Computed values

Q: What does DFT-r2SCAN give for pyrochlore KTaO₃?
A: The electron band mass is 0.68 m_0.
In the lab, KTaO3 (phase not stated) shows an electron mass of 0.8 m_e (n-type, slightly oxygen-deficient, from transport, transport measurements).

Q: What does DFT-PBEsol give for Rb₂KAg₃Sb₂ (R3̄m, no. 166)?
A: The electron band mass is 0.31 m_0.

Q: What does LAK give for InPO₄ (P6₂22, no. 180)?
A: The electron band mass is 0.49 m_0.

Q: What does DFT (LDA) give for scheelite-type CaMoO4 (I41/a)?
A: The electron band mass is 2.92 m_0.

Task: estimate the TASK result for Rb₃VSeTe₃ (R3m, no. 160).
Answer: electron band mass 1.62 m_0

Q: What does rSCAN give for PbSnO₃ (P4mm, no. 99)?
A: The electron band mass is 0.28 m_0.

Task: estimate the r2SCAN+SOC result for K3RhClF5 (Cm) (remark: doubtful).
Answer: electron band mass 4.23 m_0

Task: estimate the r2SCAN+D3(BJ) result for C₁₈H₁₀I₂O₂S₂ (P2₁/c, no. 14).
Answer: electron band mass 1.49 m_0

Task: estimate the rev-vdW-DF2 result for ZrMo2O8 (P-3m1) (+2% uniaxial strain along [11-20]) (remark: doubtful: the cells may differ in a second way, such as a distortion that only some of them made, so their differences needn't come from the stated change).
Answer: electron band mass 1.00 m_0

Q: What does DFT-r2SCAN give for Cu₃AgCd₂Si₂Se₈ (C2, no. 5)?
A: The electron band mass is 0.11 m_0.

Task: estimate the r2SCAN+D3(BJ) result for CH₇N₇O₄ (Pc, no. 7) (remark: doubtful).
Answer: electron band mass 6.61 m_0

Task: estimate the DFT-PBEsol result for Ba₂HgMoO₆ (Fm3̄m, no. 225).
Answer: electron band mass 2.66 m_0

Q: What does mBJ give for Cd2GeSiN4 (I-42m) (+1.5% biaxial strain in the (001) plane)?
A: The electron band mass is 0.23 m_0.

Task: estimate the LAK result for CsCrTeO6 (P312) (at 5 GPa).
Answer: electron band mass 3.19 m_0

Q: What does DFT-PBEsol give for CdSiN₂ (I4̄2d, no. 122) (+1.2% biaxial strain parallel to (001))?
A: The electron band mass is 0.30 m_0.

Task: estimate the r2SCAN+D3(BJ) result for C4H9PO4S (Pc) (+1% uniaxial strain along [001]) (remark: doubtful).
Answer: electron band mass 3.27 m_0

Q: What does BEEF-vdW give for Zn6S2Te3Se (P1) (at 2 GPa)?
A: The electron band mass is 0.12 m_0.

Q: What does DFT-PBEsol give for Sr₂SnPbO₆ (C2/m, no. 12)?
A: The electron band mass is 0.41 m_0.

Q: What does DFT-PBEsol give for SnZrO₃ (Amm2, no. 38) (+0.5% biaxial strain parallel to (010))?
A: The electron band mass is 0.36 m_0.

Task: estimate the r2SCAN+D4 result for C₂HCl₅ (Pnma, no. 62) (at p = 0.5 GPa).
Answer: electron band mass 1.86 m_0

Task: estimate the DFT-PBEsol result for PbH4O2Br2 (C2/m).
Answer: electron band mass 0.61 m_0

Q: What does DFT-HSE06 give for ScCuHf₂N₄ (Cmcm, no. 63)?
A: The electron band mass is 0.46 m_0.

Q: What does r2SCAN+D3(BJ)-ATM give for C10H8As3O6Ta (C2)?
A: The electron band mass is 1.13 m_0.

Q: What does DFT-PBEsol give for BaCa₅O₆ (C2/m, no. 12) (same cell size and shape as BaSr₅O₆) (remark: doubtful)?
A: The electron band mass is 0.35 m_0.

Task: estimate the optPBE-vdW result for PbCdF4 (C2/m) (on the lattice of PbCuF4).
Answer: electron band mass 0.57 m_0

Task: estimate the MS0 result for Li₈SnPbO₈ (Amm2, no. 38).
Answer: electron band mass 0.59 m_0

Task: estimate the DFT-r2SCAN result for Al₂Ga₂Sb₃As (P3m1, no. 156).
Answer: electron band mass 0.12 m_0

Task: estimate the DFT-r2SCAN result for Ga₂B₂P₃Sb (R3m, no. 160).
Answer: electron band mass 0.23 m_0

Q: What does r2SCAN+rVV10 give for P₄SO₆ (P2₁/c, no. 14) (at p = 3 GPa)?
A: The electron band mass is 1.15 m_0.

Q: What does HSE06+D3 give for C4H4Cl2HgN2O (P21/c) (at 3 GPa)?
A: The electron band mass is 1.58 m_0.

Q: What does DFT-PBEsol give for In₂ScAl₂N₅ (I4̄m2, no. 119)?
A: The electron band mass is 0.21 m_0.

Q: What does DFT-r2SCAN give for KRuF₆ (R3̄, no. 148) (remark: doubtful)?
A: The electron band mass is 5.84 m_0.